Calculated properties

Cu substituting for Pt (next to 4 Mn and 8 Pt) in YMnPt6 [P4/mmm] (1 in 24) was studied in r2SCAN+rVV10, where its density of states within about 0.4 eV of the Fermi energy equals 0.663 states/eV per atom, its spin polarisation in the vicinity of the Fermi level equals 5.68 % and its max. atomic spin moment ms equals 4.205 μB. Cl substituting for Te in ScTeS [Cmcm] (1 in 12) was studied in TM, where its density of states within about 0.4 eV of the Fermi energy equals 0.303 states/eV per atom. Ir on the W site (IrW) in tungsten boride WB [C2/c] (sublattice concentration 1/14) was studied in HSE, where its density of states within about 0.4 eV of the Fermi energy equals 0.300 states/eV per atom. Within r²SCAN, Zr3C2Sn MAX phase is found to have a density of states within about 0.4 eV of the Fermi energy of 0.263 states/eV per atom. Within r²SCAN, a neutral O vacancy (VO) (site 1 of 2) in nickel bismuth oxide NiBi2O6 [Pnnm] (supercell of 36 atoms) is found to have a density of states within about 0.4 eV of the Fermi energy of 0.201 states/eV per atom. A neutral Ag vacancy (VAg) in potassium silver fluoride K3Ag2F7 [Ccce] (supercell of 24 atoms) was studied in HISS, where its density of states within about 0.4 eV of the Fermi energy equals 0.102 states/eV per atom. Within HSE12s, a neutral Rh-on-Ir antisite (RhIr) in Ti4IrRh intermetallic [P4/mmm] (supercell of 24 atoms) is found to have a density of states within about 0.4 eV of the Fermi energy of 0.372 states/eV per atom. Nb on the Hf site (NbHf) (site 1 of 2) in hafnium zirconium tantalum sulfide Hf2ZrTaS8 [P2/m] (sublattice concentration 1/4) was studied in rev-vdW-DF2, where its density of states within about 0.4 eV of the Fermi energy equals 0.372 states/eV per atom. Sb on the S site (SbS) (site 1 of 7) in TaMo3S7Te [P3m1] (sublattice concentration 1/28) was studied in N12, where its density of states within about 0.4 eV of the Fermi energy equals 0.210 states/eV per atom. Within MS-B86bl, Fe6SiGe2 [P31m] is found to have a density of states within about 0.4 eV of the Fermi energy of 0.492 states/eV per atom, a spin polarisation in the vicinity of the Fermi level of -62.28 % and a max. atomic spin moment ms of 2.485 μB. Within r²SCAN, a neutral Pd vacancy (VPd) (site 1 of 3) in Pd5Al6 intermetallic [C2/m] (supercell of 33 atoms) is found to have a density of states within about 0.4 eV of the Fermi energy of 0.286 states/eV per atom. Within r2SCAN+rVV10, V substituting for Cr (site 1 of 2) in Cr3C2 [Cmcm] (1 in 18) is found to have a density of states within about 0.4 eV of the Fermi energy of 0.720 states/eV per atom. Sn7Ge2Si5 [Imm2] was studied in EV93, where its density of states within about 0.4 eV of the Fermi energy equals 0.096 states/eV per atom. Pb substituting for Co in CuCoGaO4 [Imma] (1 in 4) was studied in GGA-PBEsol (remark: not the ground state; doubtful: the cell isn't fully relaxed), where its density of states within about 0.4 eV of the Fermi energy equals 0.575 states/eV per atom, its spin polarisation in the vicinity of the Fermi level equals -8.41 %, its net magnetic moment of the simulation cell (spin only) equals 9.328 μB and its max. atomic spin moment ms equals 2.527 μB. the hafnium scandium niobium carbide Hf2ScNb5C8 [Cmmm] (distant dopant pair) was studied in GGA-PBEsol, where its density of states within about 0.4 eV of the Fermi energy equals 0.294 states/eV per atom and its pair association energy (negative favors association) equals 0.019 eV. Within r²SCAN, a neutral Rh vacancy (site 1 of 3) in Rh5Sn [Cmmm] (36-atom cell) is found to have a density of states within about 0.4 eV of the Fermi energy of 1.183 states/eV per atom. Within HSE, a neutral Pt-on-Cu antisite (PtCu) in Mg4PtCu intermetallic [I422] (supercell of 48 atoms) is found to have a density of states within about 0.4 eV of the Fermi energy of 0.333 states/eV per atom. V8Ga4B3C [R3m] was studied in WC, where its density of states within about 0.4 eV of the Fermi energy equals 0.500 states/eV per atom. Within r²SCAN, Ge5Si5C2 [P1] is found to have a density of states within about 0.4 eV of the Fermi energy of 0.110 states/eV per atom. Within rev-vdW-DF2, Sc2Fe4SiGeC2 [Amm2] is found to have a density of states within about 0.4 eV of the Fermi energy of 0.880 states/eV per atom. Within r2SCAN+D3(BJ)-ATM, a neutral Sb vacancy (VSb) in Ti2SbS [R3m] (supercell of 52 atoms) is found to have a density of states within about 0.4 eV of the Fermi energy of 0.647 states/eV per atom. the barium magnesium silicide BaMg2Si2 [I4/mmm] was studied in r2SCAN+SOC, where its density of states within about 0.4 eV of the Fermi energy equals 0.235 states/eV per atom. A neutral Sc-on-Y antisite (ScY) (site 2 of 2) in lanthanum yttrium scandium telluride La2Y3ScTe6 [P-1] (supercell of 36 atoms) was studied in v2-sregTM, where its density of states within about 0.4 eV of the Fermi energy equals 0.716 states/eV per atom. Zn substituting for Pd (site 3 of 4) in Ti2Pd9Ge [P4/mmm] (1 in 36) was studied in r²SCAN, where its density of states within about 0.4 eV of the Fermi energy equals 0.458 states/eV per atom. Within r²SCAN, Ti2NbSn intermetallic [Ama2] is found to have a density of states within about 0.4 eV of the Fermi energy of 1.289 states/eV per atom. A neutral Nb vacancy (VNb) (next to 8 Nb) in TiNb3 intermetallic [Fm-3m] (supercell of 32 atoms) was studied in HSE, where its density of states within about 0.4 eV of the Fermi energy equals 1.065 states/eV per atom. Within r²SCAN, Mg on the In site (MgIn) (6-fold site) in Ni2AgIn intermetallic [P-3m1] (sublattice concentration 1/9) is found to have a density of states within about 0.4 eV of the Fermi energy of 0.813 states/eV per atom. Within r2SCAN+rVV10, Ni substituting for Ag in LaAg4Zn [F-43m] (1 in 16) is found to have a density of states within about 0.4 eV of the Fermi energy of 0.474 states/eV per atom. Within HSE, Ga on the Sn site (GaSn) in Pt6PdSn intermetallic [P4/mmm] (sublattice concentration 1/4) is found to have a density of states within about 0.4 eV of the Fermi energy of 0.707 states/eV per atom. Pd2Al intermetallic [Pnma] was studied in rSCAN, where its density of states within about 0.4 eV of the Fermi energy equals 0.354 states/eV per atom. Within GGA-PBEsol, L21 ErAu2In (remark: doubtful) is found to have a density of states within about 0.4 eV of the Fermi energy of 1.552 states/eV per atom and a spin polarisation in the vicinity of the Fermi level of -74.23 %. Within r2SCAN+SOC, a neutral Sc vacancy (VSc) in ScRuGa intermetallic [P-62m] (supercell of 27 atoms) is found to have a density of states within about 0.4 eV of the Fermi energy of 0.528 states/eV per atom.